Within r2SCAN, harmonic, orthorhombic P$_4$ON$_6$ [Pnnm, #58] is found to have a min. optical phonon freq. at Γ (DFT-r2SCAN, neg. if imag.) of 80 cm^-1, a r2SCAN maximum zone-center phonon frequency without the nonanalytic correction of 1440 cm^-1, a lowest r2SCAN phonon frequency at zone-boundary points q = G/2 (negative if imaginary) of -42 cm^-1, a r2SCAN most negative phonon frequency (0 if no imaginary modes) of -42 cm^-1 and a maximum phonon frequency (r2SCAN) of 1498 cm^-1.

alpha-hexacelsian (BaAl$_2$Si$_2$O$_8$) (at: L) was studied in r2SCAN, harmonic, where its min. optical phonon freq. at Γ (DFT-r2SCAN, neg. if imag.) equals 85 cm^-1, its r2SCAN maximum zone-center phonon frequency without the nonanalytic correction equals 1177 cm^-1, its lowest r2SCAN phonon frequency at zone-boundary points q = G/2 (negative if imaginary) equals -19 cm^-1, its r2SCAN most negative phonon frequency (0 if no imaginary modes) equals -19 cm^-1, its maximum phonon frequency (r2SCAN) equals 1265 cm^-1 and its ω$_{min}$(L) from r2SCAN (negative if imaginary) equals -19 cm^-1.